First-principles data

Calculations on Ru3AgCu2 (space group P4/mmm) with r2SCAN yield an average DOS within approximately ±0.2 eV of the Fermi level of 1.330 states/eV per atom, a Drude ħω_p (rms average over x, y and z) of 6.777 eV, a basal-plane Drude plasma energy ħω_p of 7.858 eV, a mean ρ_0 × λ over crystal directions of 5.201 10⁻¹⁶ Ω m², a resistivity–mean free path product in the basal plane of 3.919 10⁻¹⁶ Ω m² and a c-axis resistivity scaling figure of merit (ρ_0λ) of 15.05 10⁻¹⁶ Ω m².

With r2SCAN, we obtain for La2ZnAl3 (space group R-3m) (on the lattice of Sc2ZnAl3) an average DOS within approximately ±0.2 eV of the Fermi level of 0.368 states/eV per atom.

With optB86b-vdW, we obtain for La2IrGaSb (space group P4/mmm) an average DOS within approximately ±0.2 eV of the Fermi level of 0.518 states/eV per atom.

Calculations on Sc2RhZn3 (space group R-3m) with HLE17 yield an average DOS within approximately ±0.2 eV of the Fermi level of 0.898 states/eV per atom.

Calculations on CaLaPdAu (space group Amm2) (on the lattice of CaLaPdCu) with PBEsol+SOC yield an average DOS within approximately ±0.2 eV of the Fermi level of 0.625 states/eV per atom and an average Fermi velocity of 4.286 10⁵ m/s.

With r2SCAN+SOC, we obtain for CaCu3Si (space group I4mm) an average DOS within approximately ±0.2 eV of the Fermi level of 0.406 states/eV per atom.

With r2SCAN, we obtain for Sn7Si (space group R3m) an average DOS within approximately ±0.2 eV of the Fermi level of 0.045 states/eV per atom.

Calculations on Sc3Bi2Se (space group Immm) (on the lattice of Sc3Sb2Se) with PBEsol yield an average DOS within approximately ±0.2 eV of the Fermi level of 0.402 states/eV per atom.

With r2SCAN+rVV10, we obtain for Rh5Pt (space group Cmmm) an average DOS within approximately ±0.2 eV of the Fermi level of 1.370 states/eV per atom.

With WC, we obtain for Zr3Ti3Zn2Si (space group P-62m) an average DOS within approximately ±0.2 eV of the Fermi level of 1.493 states/eV per atom.

Calculations on ordered Ag2Te0.5Se2.5 (space group I4/m) with optB88-vdW yield an average DOS within approximately ±0.2 eV of the Fermi level of 0.460 states/eV per atom.

Calculations on Ir5Pt3 (space group P4/mmm) (on the lattice of Ir5Rh3) with BEEF-vdW yield an average DOS within approximately ±0.2 eV of the Fermi level of 1.304 states/eV per atom.

With r2SCAN+rVV10, we obtain for TaCo2B4 (space group Immm) an average DOS within approximately ±0.2 eV of the Fermi level of 0.243 states/eV per atom.

Calculations on VIr (space group I41/amd) (on the lattice of TaIr) with HISS yield an average DOS within approximately ±0.2 eV of the Fermi level of 0.492 states/eV per atom and an average Fermi velocity of 4.148 10⁵ m/s.

With HSE06, we obtain for PtPd6Ag (space group Fm-3m) an average DOS within approximately ±0.2 eV of the Fermi level of 1.249 states/eV per atom.

Calculations on TaPt3 (space group Pm-3m) with HSE06 yield an average DOS within approximately ±0.2 eV of the Fermi level of 0.972 states/eV per atom and an average Fermi velocity of 3.160 10⁵ m/s.

With r2SCAN, we obtain for FeSi-type PtAl an average DOS within approximately ±0.2 eV of the Fermi level of 0.192 states/eV per atom.

Calculations on Cr2O (space group P-3m1) with PBEsol (remark: not the ground state; doubtful) yield an average DOS within approximately ±0.2 eV of the Fermi level of 1.290 states/eV per atom and an average Fermi velocity of 2.681 10⁵ m/s.

Calculations on MnCo (space group Pmma) (at 4 GPa) with r2SCAN yield an average DOS within approximately ±0.2 eV of the Fermi level of 0.812 states/eV per atom and an average Fermi velocity of 3.179 10⁵ m/s.

With LDA (VWN), we obtain for MnIn (space group P6/mmm) an average DOS within approximately ±0.2 eV of the Fermi level of 1.230 states/eV per atom, a spin polarisation near the Fermi level of -60.11 % and a maximum atom-resolved spin moment of 3.065 μB.

Calculations on Sc4Cu3 (space group R-3m) with r2SCAN yield an average DOS within approximately ±0.2 eV of the Fermi level of 0.812 states/eV per atom.

Calculations on MgSnTe2 (space group R-3m) with WC yield an average DOS within approximately ±0.2 eV of the Fermi level of 0.055 states/eV per atom.

With LDA, we obtain for Sr2CuZnO4 (space group P4/mmm) (+2% biaxial strain in the (001) plane, other dimensions held) an average DOS within approximately ±0.2 eV of the Fermi level of 0.093 states/eV per atom.

With OFR2, we obtain for HfCuGe (space group P4/nmm) an average DOS within approximately ±0.2 eV of the Fermi level of 0.331 states/eV per atom.